Formula & Space group & System & Theory & Result \\
\hline
O$_{9}$TeW$_{2}$ & Cmmm & -3.6% strain applied along the [100] axis & PBE & longest Te–X distance (X = first-shell neighbor) 1.918 angstrom; ⟨ε$_{⊥}$⟩ 0.515 % \\
ordered PtS$_{0.75}$SeTe$_{0.25}$ & Pm & (001)-plane biaxial strain: +1% & rev-vdW-DF2 & longest Te–X distance (X = first-shell neighbor) 3.313 angstrom; ε$_{⊥}$ (normal to the (001) plane) -0.957 % \\
ordered In$_{0.5}$Ga$_{0.5}$S$_{0.5}$Te$_{0.5}$ & Pmn2$_{1}$ & -3% strain applied along the [100] axis & PBEsol & longest Te–X distance (X = first-shell neighbor) 2.671 angstrom; ⟨ε$_{⊥}$⟩ 1.253 % \\
Cd$_{6}$Se$_{5}$Te & Cm & (100)-plane biaxial strain: +1.6% & LDA & longest Te–X distance (X = first-shell neighbor) 2.783 angstrom; ε$_{⊥}$ (normal to the (100) plane) -1.807 % \\